HSE06 gives HfTiCoSi2 [I-4m2, No. 119] a density of states within about 0.2 eV of the Fermi level of 0.473 states/eV per atom, a spin polarisation near the Fermi level of 22.94 % and a largest spin moment on one atom of 1.770 μB. r²SCAN+SOC predicts that Re3Si [Fm-3m] has a density of states within about 0.2 eV of the Fermi level of 0.718 states/eV per atom.